We ran r²SCAN on HSE06 geometries on platinum replacing silicon in 4H-SiC (4H polytype, charge +1, spin 1/2, on the hexagonal site of Si, about Cs symmetry, nucleus: Si with 4 C at 1.87 to 1.88 Å, 3.14 Å from the atom with the most spin, mean of 2 alike) (remark: the isotropic part lacks core polarization) and found that its isotropic hyperfine interaction with the ²⁹Si nucleus is -16.8 MHz and its anisotropic HF interaction constant b for ²⁹Si (defined by A∥ = a + 2b) is -1.59 MHz.
We ran r²SCAN on HSE06 geometries on sulfur on a lattice site adjacent to gold on a lattice site in c-Si (charge 0, spin 1/2, about Cs symmetry, nucleus: Si with 4 Si at 2.36 to 2.37 Å, 3.8 Å from the atom with the most spin, mean of 2 alike) (remark: the isotropic part lacks core polarization) and found that its isotropic hyperfine interaction with the ²⁹Si nucleus is -27.0 MHz and its anisotropic HF interaction constant b for ²⁹Si (defined by A∥ = a + 2b) is -3.67 MHz.
When platinum replacing silicon in zinc blende Si0.5Ge0.5 (an ordered alloy, charge +1, spin 1/2, about C3v symmetry, nucleus: Si with 4 Ge at 2.39 to 2.41 Å, 4.02 Å from the atom with the most spin, mean of 3 alike) is calculated with r²SCAN on HSE06 geometries (remark: sensitive to the k-mesh; the isotropic part lacks core polarization), the isotropic hyperfine interaction with the ²⁹Si nucleus is -29.9 MHz and the anisotropic HF interaction constant b for ²⁹Si (defined by A∥ = a + 2b) is -5.07 MHz.